Formula; Case; Theory; Remark; Result
bimolecular gas-phase exchange TaH₂I₃ + AlH₃ → TaH₃I₂ + AlH₂I; -; r²SCAN-D4//ωB97X-D3(BJ); not checked against measurements; reaction enthalpy at 298 K 7.4 kJ/mol
bimolecular gas-phase exchange TaHF₄ + SiH₄ → TaH₂F₃ + SiH₃F; -; PW6B95-D3(BJ)//ωB97X-D3(BJ); not checked against measurements; reaction enthalpy at 298 K 62.3 kJ/mol
gas-phase conversion of Zn(C₂H₅)₂ to Zn(C₂H₅)(OOH) via protonolysis by H₂O₂ with release of C₂H₆; -; PW6B95-D3(BJ)//ωB97X-D3(BJ); -; reaction enthalpy at 298 K -82.7 kJ/mol
gas-phase conversion of Rh(CH₃O)₂F₄ to Rh(CH₃O)₃F₃ via protonolysis by CH₃OH with release of HF; -; PW6B95-D3(BJ)//ωB97X-D3(BJ); the same calculation in ωB97M-V missed its lab check on transition metals' reaction enthalpies; reaction enthalpy at 298 K -60.3 kJ/mol
gas-phase conversion of ScBr₂Cl to ScBrCl₂ via protonolysis by HCl with release of HBr; -; ωB97M-V//ωB97X-D3(BJ); this method missed its lab check on transition metals' reaction enthalpies; "reaction enthalpy at 298 K -0.1 kJ/mol; Gibbs energy of reaction at 100 °C and 1 bar -1.1 kJ/mol; Gibbs energy of reaction at 200 °C and 1 bar -1.5 kJ/mol; Gibbs energy of reaction at 300 °C and 1 bar -1.9 kJ/mol; Gibbs energy of reaction at 400 °C and 1 bar -2.3 kJ/mol"
gas-phase conversion of Al(OH)₂Cl to Al(OH)₃ via protonolysis by H₂O with release of HCl; -; ωB97M-V//ωB97X-D3(BJ); -; "reaction enthalpy at 298 K 20.2 kJ/mol; Gibbs energy of reaction at 100 °C and 1 bar 26.2 kJ/mol; Gibbs energy of reaction at 200 °C and 1 bar 27.6 kJ/mol; Gibbs energy of reaction at 300 °C and 1 bar 28.9 kJ/mol; Gibbs energy of reaction at 400 °C and 1 bar 30.1 kJ/mol"
the gas-phase reaction Mo(CO)5 + HOSiH2OSiH2OH → MoH(OSiH2OSiH2OH)(CO)5; "second reactant: a molecular model of a pair of neighbouring silanols; surface modeled: silica"; PW6B95-D3(BJ)//ωB97X-D3(BJ); "not checked against measurements; the path may end in a higher isomer of the product"; reaction enthalpy at 298 K -6.9 kJ/mol
gas-phase protolysis Ti(N(CH3)2)3Cp + HCOOH → Ti(N(CH3)2)2(HCOO)Cp + HN(CH3)2; -; ωB97M-V//ωB97X-D3(BJ); this method missed its lab check on transition metals' reaction enthalpies; "reaction enthalpy at 298 K -78.1 kJ/mol; Gibbs energy of reaction at 100 °C and 1 bar -72.8 kJ/mol; Gibbs energy of reaction at 200 °C and 1 bar -71.8 kJ/mol; Gibbs energy of reaction at 300 °C and 1 bar -70.9 kJ/mol; Gibbs energy of reaction at 400 °C and 1 bar -70.0 kJ/mol"
gas-phase protolysis YCp3 + CH3OH → Y(CH3O)Cp2 + CpH; -; PBE0-D3(BJ)//ωB97X-D3(BJ); the same calculation in ωB97M-V missed its lab check on transition metals' reaction enthalpies; reaction enthalpy at 298 K 15.9 kJ/mol
the gas-phase ligand exchange SiH3N(CH3)2 + SnCl4 → SiH2ClN(CH3)2 + SnHCl3; -; CCSD(T)//ωB97X-D3(BJ); not checked against measurements; reaction enthalpy at 298 K -41.6 kJ/mol
gas-phase protolysis Rh(hfac)(CO)2 + CH3CH(CH3)OH → Rh(CH3CH(CH3)O)(CO)2 + Hhfac; Hhfac: hexafluoroacetylacetone (enol), hfac: hexafluoroacetylacetonate; PBE0-D3(BJ)//ωB97X-D3(BJ); the same calculation in ωB97M-V missed its lab check on transition metals' reaction enthalpies; reaction enthalpy at 298 K 124.7 kJ/mol
gas-phase conversion of SiF₄ to SiF₃OOH via protonolysis by H₂O₂ with release of HF; -; PBE0-D3(BJ)//ωB97X-D3(BJ); -; reaction enthalpy at 298 K 51.6 kJ/mol
protolysis reaction AlH(CH₃)₂(g) + HN(CH₃)₂(g) → Al(N(CH₃)₂)(CH₃)₂(g) + H₂(g); -; CCSD(T)//ωB97X-D3(BJ); -; reaction enthalpy at 298 K -90.1 kJ/mol
the gas-phase ligand exchange RuOF4 + Al(C2H5)3 → RuO(C2H5)F3 + Al(C2H5)2F; -; PBE0-D3(BJ)//ωB97X-D3(BJ); not checked against measurements; reaction enthalpy at 298 K -260.6 kJ/mol
gas-phase reaction Hf(CH3O)(MeCp)2(CH3) + B(OH)(OSiH3)2 → Hf(OB(OSiH3)2)(CH3O)(MeCp)2 + CH4; "second reactant: a molecular model of boron's hydroxyl; surface modeled: silica"; ωB97M-V//ωB97X-D3(BJ); not checked against measurements; "reaction enthalpy at 298 K -182.0 kJ/mol; Gibbs energy of reaction at 100 °C and 1 bar -161.1 kJ/mol; Gibbs energy of reaction at 200 °C and 1 bar -154.5 kJ/mol; Gibbs energy of reaction at 300 °C and 1 bar -147.6 kJ/mol; Gibbs energy of reaction at 400 °C and 1 bar -140.6 kJ/mol"
the gas-phase reaction CF2C(OH)CHC(CF3)OH → CF2C(O)CHC(CF3)OH + H; -; rev-vdW-DF2//PBE0-D3(BJ); not checked against measurements; reaction enthalpy at 298 K 279.6 kJ/mol
gas-phase conversion of GeH₄ to GeH₃OCH₂CH₃ via protonolysis by CH₃CH₂OH with release of H₂; -; ωB97M-V//ωB97X-D3(BJ); -; "reaction enthalpy at 298 K -12.6 kJ/mol; Gibbs energy of reaction at 100 °C and 1 bar -4.3 kJ/mol; Gibbs energy of reaction at 200 °C and 1 bar -2.1 kJ/mol; Gibbs energy of reaction at 300 °C and 1 bar -0.2 kJ/mol; Gibbs energy of reaction at 400 °C and 1 bar 1.6 kJ/mol"
gas-phase ligand exchange Sc(Me-amd)Cp2 + Si2H6 → ScHCp2 + CH3NC(CH3)N(CH3)SiH2SiH3; Me-amd: N,N'-dimethylacetamidinate; ωB97M-V//ωB97X-D3(BJ); not checked against measurements; "reaction enthalpy at 298 K 139.8 kJ/mol; Gibbs energy of reaction at 100 °C and 1 bar 134.7 kJ/mol; Gibbs energy of reaction at 200 °C and 1 bar 132.9 kJ/mol; Gibbs energy of reaction at 300 °C and 1 bar 131.2 kJ/mol; Gibbs energy of reaction at 400 °C and 1 bar 129.3 kJ/mol"
vapour-phase ligand metathesis SiH₂I₂ + Si(CH₃)₃(N(CH₃)₂) → SiHI₂N(CH₃)₂ + SiH(CH₃)₃; -; CCSD(T)//ωB97X-D3(BJ); not checked against measurements; reaction enthalpy at 298 K -18.1 kJ/mol
the gas-phase abstraction Sb(N(CH3)2)3 + Cl → Sb(CH3NCH2)(N(CH3)2)2 + HCl; -; r²SCAN-D4//ωB97X-D3(BJ); -; reaction enthalpy at 298 K -69.7 kJ/mol
gas-phase conversion of AlH(CH₃O)(CH₃) to AlH(CH₃O)₂ via protonolysis by CH₃OH with release of CH₄; -; r²SCAN-D4//ωB97X-D3(BJ); -; reaction enthalpy at 298 K -139.7 kJ/mol
bimolecular gas-phase exchange WH₃F₃ + AlH₃ → WH₄F₂ + AlH₂F; -; PW6B95-D3(BJ)//ωB97X-D3(BJ); not checked against measurements; reaction enthalpy at 298 K -67.9 kJ/mol
bimolecular gas-phase exchange W(CH₃)F₅ + Al(CH₃)₃ → W(CH₃)₂F₄ + Al(CH₃)₂F; -; ωB97M-V//ωB97X-D3(BJ); not checked against measurements; "reaction enthalpy at 298 K -77.3 kJ/mol; Gibbs energy of reaction at 100 °C and 1 bar -75.6 kJ/mol; Gibbs energy of reaction at 200 °C and 1 bar -75.7 kJ/mol; Gibbs energy of reaction at 300 °C and 1 bar -75.8 kJ/mol; Gibbs energy of reaction at 400 °C and 1 bar -76.0 kJ/mol"
formation of RhH(CH₂CHCH₂)(SiH₃)(CO)₂ from Rh(CH₂CHCH₂)(CO)₂ and SiH₄ by gas-phase oxidative addition; -; PBE0-D3(BJ)//ωB97X-D3(BJ); the same calculation in ωB97M-V missed its lab check on transition metals' reaction enthalpies; reaction enthalpy at 298 K -18.5 kJ/mol